First-principles data

| compound | space group | system | theory | remark | result |
|---|---|---|---|---|---|
| Cd3Zn3STe5 | P1 | - | HSE | - | calculated width of the largest electronic gap close to EF 1.521 eV; calculated ε(lowest unoccupied) − ε(highest occupied) 1.521 eV |
| LaRhPdIn2 | P4/nmm | (100) surface, 6.8 Å film | vdW-DF3-opt1 | doubtful: it includes the strain energy of another functional's geometry | specific surface energy 1.16 J m⁻² |
| SnPt3S8 | P-3m1 | - | PET-MAD-S 1.6+D3(BJ) (machine-learned potential) | - | stiffness matrix element C44 19.98 GPa; frequency of the highest optical mode at Γ in the computed cell 344.8 cm⁻¹; SnS2–PtS2 mixing energy (P-3m1 endmembers as reference) -1.008 meV atom⁻¹; Poisson's ratio (Hill) 0.230 |
| Y2ScInN4 | Pmm2 | (100) surface plane, 11.9 Å thick film | HSE | - | calculated energy band gap 2.05 eV |